Calculated properties

r2SCAN meta-GGA predicts that Rb2KCu3Bi2 in R-3m has a strong-absorption onset (α = 10 μm⁻¹) of 1.893 eV, an optical reflectance for 589 nm light of 38.95 %, an optical constant n at 589 nm of 4.032, a k (589 nm) of 1.046, an optical constant n at 193 nm of 1.043 and a k (193 nm) of 1.532.
SevenNet-l3i5 (machine-learned potential) predicts that Au2Ag3 in R-3m, No. 166 (remark: without LO-TO splitting) has a highest phonon wavenumber at q = 0 (without LO–TO splitting) of 144 cm⁻¹.
PET-MAD-S 1.6 (machine-learned potential) predicts that K6Na6BiAs3 in Cm, No. 8 has a frequency of the lowest Γ-point optical mode (negative values denote imaginary frequencies) of 43.84 cm⁻¹.
r2SCAN-L gives BaAg2SbSi in I4mm, No. 107 a volume per atom of 24.7 Å³/atom.
AM05 predicts that KNaPH in P3m1, No. 156 (uniaxial [11-20] strain of +1.5%) has an electron effective mass m* of 0.27 m_0.
DFT (PBEsol) gives ordered BaSn0.75Ge2.25 in Cm, No. 8 (uniaxial [001] strain of +0.8%) a D(E) averaged from about 0.4 eV below to about 0.4 eV above EF of 0.429 states/eV per atom, a strain energy of 0.395 meV per atom and a σ_uniaxial (tensile > 0) of 0.586 GPa.
PBEsol+SOC predicts that hexagonal close-packed tantalum has a D(E) averaged from about 0.2 eV below to about 0.2 eV above EF of 1.328 states/eV per atom and a mean magnitude of the group velocity on the Fermi surface of 4.640 10⁵ m/s.
DFT (PBEsol) gives AlB4N5 in I-4m2, No. 119 a frequency of the lowest Γ-point optical mode (negative values denote imaginary frequencies) of 244.0 cm⁻¹.
GFN1-xTB (tight binding) predicts that W3Se3S2Te in Cm (+2.25% shear strain between [100] and [010]) (remark: doubtful: it relaxed to a cell whose proportions differ from the given one's by over 8%) has a directionally averaged hole effective mass (harmonic mean) of 0.541 m_0, a strain energy of 2.425 meV per atom and a shearing stress (τ) of 1.916 GPa.
r2SCAN+SOC gives Hf4Ru5Li in P4/mmm, No. 123 (same cell size and shape as Hf4Ru5Zn) (remark: doubtful: the average over energy may be far from the value at the Fermi level itself, and can even change the other way) a D(E) averaged from about 0.2 eV below to about 0.2 eV above EF of 0.600 states/eV per atom.
MGGAC predicts that Ni2CuIn in P4/mmm has a D(E) averaged from about 0.2 eV below to about 0.2 eV above EF of 0.342 states/eV per atom.
MACE-MPA-0 (machine-learned potential) predicts that Hf4C3O in R-3m, No. 166 has a volume per atom of 12.4 Å³/atom.
r2SCAN meta-GGA predicts that V3FeN in Cmcm, No. 63 has a D(E) averaged from about 0.2 eV below to about 0.2 eV above EF of 0.935 states/eV per atom.
r2SCAN meta-GGA predicts that NiCu3Ru5 in Imm2, No. 44 (+0.5% equibiaxial strain in (001)) has a volume per atom of 12.7 Å³/atom.
DFT (PBEsol) predicts that Re3Ir in Pm-3m, No. 221 has a D(E) averaged from about 0.2 eV below to about 0.2 eV above EF of 0.746 states/eV per atom and a mean magnitude of the group velocity on the Fermi surface of 5.542 10⁵ m/s.
DFT-LDA gives Mn2Ga2Si in P-3m1, No. 164 (-3% equibiaxial strain in (0001)) a D(E) averaged from about 0.2 eV below to about 0.2 eV above EF of 0.834 states/eV per atom, a near-EF spin polarization of -19.69 %, a largest single-site spin moment (m_max) of 1.221 μ_B, an E_MCA (positive: easy axis, negative: easy plane) of 0.082 meV per atom, a magnetocrystalline anisotropy constant K (K > 0 for an easy axis) of 1.037 MJ/m³ and an orbital moment of the most magnetic element of 0.030 μ_B.